{"compound": "Cs₂Rb₂Ag₂PAs", "space_group": "No. 6", "method": "HSE06", "enthalpy of mixing ΔH_mix from the Amm2 end members Cs₄Ag₂PAs and Rb₄Ag₂PAs [meV atom⁻¹]": 2.181}